Calculated properties

With r²SCAN, we obtain for Sn2Si3C2Ge3 [R3m] a lattice constant a of 3.760 Å, a lattice constant c of 47.07 Å, a density of 4.873 g/cm³, a mean distance to the nearest neighbour of 2.207 Å and a shortest distance between two atoms of 1.897 Å.

With SevenNet-0 (machine-learned potential), we obtain for the point defect Rh_Ru in filled skutterudite EuRu4P12 (substitution level 1/8) a substitution energy of -0.2 eV.

With HSE, we obtain for a sheet of Ge3H (fluorine replacing the outermost hydrogen) a computed smallest direct gap of 0.939 eV.

Calculations on a sheet of WMoO6 [Pm] (1 layer) with PBE0@PBE (remark: doubtful) yield an electron affinity of 6.3 eV.